| Formula | Space group | Case | experimental value | Theory | Remark | Surface energy [J/m²] |
|---|---|---|---|---|---|---|
| BaNCSCl(010) surface | P21/m | 9.1 Å thick film | - | DFT-PBEsol | - | 0.28 |
| NbTa2C3(001) surface | Immm | 14.1 Å thick film | - | DFT-PBE | doubtful: it includes the strain energy of another functional's geometry | 3.49 |
| Sr2CuO4 | I4/mmm | (001) surface, 18.1 Å film | - | PBE+D3(BJ) | doubtful | 0.81 |
| PtRh(101) surface | P4/mmm | 6.8 Å thick film | - | DFT (LDA) | doubtful: it includes the strain energy of another functional's geometry | 2.39 |
| B2NP(11-20) surface | R3m | 10.1 Å thick film | - | DFT-r2SCAN | doubtful: it includes the strain energy of another functional's geometry | 0.43 |
| WC-type NbN(11-20) surface | - | 8.9 Å thick film | - | DFT-PBE | - | 2.88 |
| GeSi2C2Sn | P3m1 | (11-20) surface, 3.5 Å film | - | PET-OMat-S (machine-learned potential) | - | 0.67 |
| AlTh2(101) surface | I4/mcm | 4.5 Å thick film | - | MACE-MPA-0 (machine-learned potential) | - | 1.15 |
| ordered AlAs0.5Sb0.5(11-20) surface | R3m | 6.3 Å thick film | - | DFT (LDA) | doubtful: it includes the strain energy of another functional's geometry | 0.82 |
| wurtzite MgO(10-10) surface | P63mc | 11.4 Å thick film | MgO (phase not stated): surface energy = 1.2 J/m² (single crystal, effective cleavage initiation energy, approximate mean, precracked and tested at 77 K, double-cantilever beam cleavage) | DFT (LDA) | doubtful: it includes the strain energy of another functional's geometry | 1.47 |
| Ta3Mo3N4 | P4mm | (110) surface, 6.4 Å film | - | SevenNet-l3i5 (machine-learned potential) | - | 1.88 |
| InSc3YN5(010) surface | Imm2 | 4.6 Å thick film | - | DFT-PBE | doubtful: it includes the strain energy of another functional's geometry | 0.85 |
| osbornite (TiN) | - | (001) surface plane, 10.6 Å thick film | - | DFT-PBEsol | doubtful: it includes the strain energy of another functional's geometry | 1.54 |
| In5PAs2Sb2 | R3m | (11-20) surface, 4.5 Å film | - | DFT-PBE | - | 0.31 |
| SnCu2Au(001) surface | Cmcm | 8.8 Å thick film | - | DFT-PBEsol | - | 0.95 |
| ordered Cd0.2Zn0.8S(100) surface | I-4m2 | 7.8 Å thick film | - | DFT-PBE | - | 0.39 |